compound  space group  method  energy of formation [eV/atom]
Sr<sub>2</sub>Pd<sub>3</sub>PtIn<sub>4</sub>  P-4m2, #115  DFT (r2SCAN)  -0.71
La<sub>2</sub>PtCu  Amm2, #38  DFT (r2SCAN)  -0.72
K<sub>2</sub>SnF<sub>4</sub>  Fdd2, #43  DFT (r2SCAN)  -2.71
Pd<sub>3</sub>Au<sub>3</sub>In<sub>2</sub>  Pmmm, #47  DFT (r2SCAN)  -0.39
K<sub>3</sub>SrMn<sub>2</sub>Cl<sub>9</sub>  P-3m1, #164  r²SCAN+U+rVV10  -2.08
C2H6BiN9OS  P-1  r²SCAN+rVV10  0.10
BaDyFe<sub>4</sub>O<sub>7</sub>  P1, #1  r²SCAN+U  -2.23
MgAuAl<sub>2</sub>  Cmcm, #63  DFT (r2SCAN)  -0.40
Ba<sub>3</sub>Pd<sub>4</sub>Au<sub>4</sub>  I-43m, #217  DFT (r2SCAN)  -0.61
NaPbB<sub>5</sub>O<sub>9</sub>  P2<sub>1</sub>/c, #14  DFT (r2SCAN)  -2.45
Cs<sub>2</sub>Zr<sub>7</sub>CBr<sub>18</sub>  R-3, #148  r²SCAN+rVV10  -1.70
Zr<sub>2</sub>TaMn  P4mm, #99  DFT (r2SCAN)  0.08
RhPd2Pt5  Fmmm  DFT (r2SCAN)  -0.03
ZrNbC2  P4/mmm  DFT (r2SCAN)  -0.81
CaFeCoB<sub>2</sub>  I-4m2, #119  DFT (r2SCAN)  -0.23
BaTi<sub>8</sub>O<sub>16</sub>  I-4, #82  r²SCAN+U  -3.32
TaCo<sub>3</sub>  I4/mmm, #139  DFT (r2SCAN)  -0.05
KAgPu<sub>2</sub>Cl<sub>8</sub>  P2/m, #10  r²SCAN+U  -2.08
ScFe3Si2  P6/mmm  DFT (r2SCAN)  -0.47
YScTe<sub>2</sub>  R3m, #160  r²SCAN+rVV10  -1.45
La<sub>5</sub>Sc<sub>4</sub>Ga<sub>4</sub>  I4/m, #87  DFT (r2SCAN)  -0.45
PHF<sub>2</sub>  P2<sub>1</sub>2<sub>1</sub>2<sub>1</sub>, #19  r²SCAN+rVV10  -1.58
CaY3Mn4O12  Pm  r²SCAN+U  -2.93
Er<sub>2</sub>RhSi<sub>3</sub>  P6<sub>3</sub>/mmc, #194  DFT (r2SCAN)  -1.00
Cs<sub>2</sub>BH<sub>4</sub>  P2<sub>1</sub>/m, #11  r²SCAN+rVV10  -0.38
C8H6BrNS  P2_12_12_1  r²SCAN+rVV10  0.09
C12H8N6O2S2  P-1  r²SCAN+rVV10  0.03
Rb<sub>2</sub>NaVS<sub>4</sub>  Fddd, #70  r²SCAN+rVV10  -1.31
WMnNi<sub>6</sub>  P4/mmm, #123  DFT (r2SCAN)  -0.11
FeIr<sub>6</sub>Zn  P4/mmm, #123  DFT (r2SCAN)  -0.03
Zr<sub>4</sub>SiTe<sub>2</sub>  I4/mcm, #140  DFT (r2SCAN)  -0.93
vacancy-ordered double perovskite cesium hexachlorostannate  Fm-3m, #225  r²SCAN+rVV10  -1.88